We ran SCAN on antifluorite Na2Te (+1.6% uniaxial strain along [110], other dimensions held) and found that its strain-induced change in total energy is 1.420 meV per atom and its axial stress under uniaxial loading (tensile positive) is 0.787 GPa.
When AlBN2 (P-4m2) (+4.5% biaxial strain in the (001) plane) is calculated with PET-MAD-S 1.6 (machine-learned potential), the strain-induced change in total energy is 46.86 meV per atom and the mean in-plane normal stress in the tension-positive convention is 19.26 GPa.
When fcc Al (-0.8% biaxial strain in the (111) plane) is calculated with EAM (force field), the strain-induced change in total energy is 0.820 meV per atom and the mean in-plane normal stress in the tension-positive convention is -0.991 GPa.
We ran SevenNet-l3i5 (machine-learned potential) on cubic TaC (-0.5% biaxial strain in the (001) plane) and found that its strain-induced change in total energy is 1.293 meV per atom and its mean in-plane normal stress in the tension-positive convention is -3.737 GPa.
We ran SCAN on rock-salt BaSe (Fm-3m) (+1% biaxial strain in the (001) plane) and found that its strain-induced change in total energy is 1.802 meV per atom and its mean in-plane normal stress in the tension-positive convention is 0.929 GPa.
We ran LDA on Si2GeSn (Pmm2) (+2.25% biaxial strain in the (001) plane) and found that its strain-induced change in total energy is 8.692 meV per atom and its mean in-plane normal stress in the tension-positive convention is 2.595 GPa.
We ran PBE on zinc-blende GaAs (F-43m) (+2.4% biaxial strain in the (001) plane) and found that its strain-induced change in total energy is 8.340 meV per atom and its mean in-plane normal stress in the tension-positive convention is 2.277 GPa.
We ran GFN1-xTB (tight binding) on B3 AlP (+3.6% shear strain between [110] and [001]) and found that its strain-induced change in total energy is 4.228 meV per atom and its shearing stress is 1.768 GPa.
When BeTe (F-43m) (-1.6% biaxial strain in the (001) plane) is calculated with PET-MAD-S 1.6 (machine-learned potential), the strain-induced change in total energy is 3.450 meV per atom and the mean in-plane normal stress in the tension-positive convention is -1.607 GPa.
When α-Mg3Sb2 (+1.5% biaxial strain in the (0001) plane) is calculated with PBEsol, the strain-induced change in total energy is 3.515 meV per atom and the mean in-plane normal stress in the tension-positive convention is 1.426 GPa.
When diamond-cubic Ge (-0.75% biaxial strain in the (001) plane) is calculated with PBE, the strain-induced change in total energy is 0.965 meV per atom and the mean in-plane normal stress in the tension-positive convention is -0.889 GPa.
When ordered Mg0.5Zn0.5S0.5Se0.5 (P3m1) (-1.5% biaxial strain in the (0001) plane) is calculated with LDA, the strain-induced change in total energy is 3.679 meV per atom and the mean in-plane normal stress in the tension-positive convention is -1.789 GPa.
When tetragonal perovskite TiPbO3 (-2% biaxial strain in the (001) plane) is calculated with LAK, the strain-induced change in total energy is 4.020 meV per atom and the mean in-plane normal stress in the tension-positive convention is -2.886 GPa.
When cubic BaF2 (Fm-3m) (+3% uniaxial strain along [110]) is calculated with PBE, the strain-induced change in total energy is 4.189 meV per atom and the axial stress under uniaxial loading (tensile positive) is 2.242 GPa.
When zinc-blende CdTe (+0.5% biaxial strain in the (001) plane) is calculated with PET-OMat-S+D3(BJ) (machine-learned potential), the strain-induced change in total energy is 0.113 meV per atom and the mean in-plane normal stress in the tension-positive convention is 0.116 GPa.
When Al2MgO4 spinel (-1.5% biaxial strain in the (001) plane) is calculated with rigid-ion Morse (force field), the strain-induced change in total energy is 2.832 meV per atom and the mean in-plane normal stress in the tension-positive convention is -3.294 GPa.
We ran r2SCAN on GaAl2N3 (I4/mmm) (-2.25% biaxial strain in the (100) plane, other dimensions held) and found that its strain-induced change in total energy is 20.40 meV per atom and its mean in-plane normal stress in the tension-positive convention is -17.59 GPa.
We ran PET-OMAD-S (machine-learned potential) on B2 AlCo (Pm-3m) (-1.5% biaxial strain in the (001) plane) and found that its strain-induced change in total energy is 4.639 meV per atom and its mean in-plane normal stress in the tension-positive convention is -4.273 GPa.
When hexagonal diamond Si (+0.75% shear strain between [1-100] and [11-20]) is calculated with WC, the strain-induced change in total energy is 0.232 meV per atom and the shearing stress is 0.484 GPa.
We ran PBEsol on fluorite CaF2 (+3% biaxial strain in the (001) plane) and found that its strain-induced change in total energy is 12.02 meV per atom and its mean in-plane normal stress in the tension-positive convention is 5.109 GPa.
We ran PBEsol on rock-salt CaSe (+2% biaxial strain in the (001) plane, other dimensions held) and found that its strain-induced change in total energy is 7.831 meV per atom and its mean in-plane normal stress in the tension-positive convention is 2.413 GPa.
When wurtzite GaN (P63mc) (-1% uniaxial strain along [0001]) is calculated with AM05, the strain-induced change in total energy is 1.179 meV per atom and the axial stress under uniaxial loading (tensile positive) is -3.279 GPa.
When B2NP (P3m1) (+0.8% uniaxial strain along [1-100]) is calculated with GFN1-xTB (tight binding), the strain-induced change in total energy is 0.715 meV per atom and the axial stress under uniaxial loading (tensile positive) is 3.142 GPa.
We ran MACE-MPA-0 (machine-learned potential) on GaBAsSb (R3m) (+0.8% biaxial strain in the (0001) plane) and found that its strain-induced change in total energy is 1.237 meV per atom and its mean in-plane normal stress in the tension-positive convention is 1.161 GPa.
When AlGa2BN4 (P-42m) (+2.25% biaxial strain in the (001) plane, other dimensions held) is calculated with PET-OMat-S+D3(BJ) (machine-learned potential), the strain-induced change in total energy is 14.74 meV per atom and the mean in-plane normal stress in the tension-positive convention is 10.35 GPa.
We ran PET-OMat-S (machine-learned potential) on TiSb2 (I4/mcm) (+1.5% biaxial strain in the (001) plane, other dimensions held) and found that its strain-induced change in total energy is 5.487 meV per atom and its mean in-plane normal stress in the tension-positive convention is 2.553 GPa.
We ran PBE on zinc-blende AlAs (F-43m) (+2.25% uniaxial strain along [111]) and found that its strain-induced change in total energy is 4.505 meV per atom and its axial stress under uniaxial loading (tensile positive) is 2.727 GPa.
When zinc-blende InP (F-43m) (+3% uniaxial strain along [001]) is calculated with Vashishta (force field), the strain-induced change in total energy is 4.245 meV per atom and the axial stress under uniaxial loading (tensile positive) is 1.635 GPa.
We ran AM05 on ordered Si0.5Sn0.5 (P63mc) (+1.5% biaxial strain in the (0001) plane) and found that its strain-induced change in total energy is 4.714 meV per atom and its mean in-plane normal stress in the tension-positive convention is 1.907 GPa.
We ran PET-OMat-S (machine-learned potential) on InAl2N3 (I-4m2) (-3% biaxial strain in the (001) plane) and found that its strain-induced change in total energy is 15.92 meV per atom and its mean in-plane normal stress in the tension-positive convention is -7.186 GPa.
When Zn2STe (P3m1) (+1% biaxial strain in the (0001) plane) is calculated with SCAN, the strain-induced change in total energy is 2.044 meV per atom and the mean in-plane normal stress in the tension-positive convention is 1.509 GPa.
When β-Mg2Si (-1.2% uniaxial strain along [111]) is calculated with PBE, the strain-induced change in total energy is 1.100 meV per atom and the axial stress under uniaxial loading (tensile positive) is -1.372 GPa.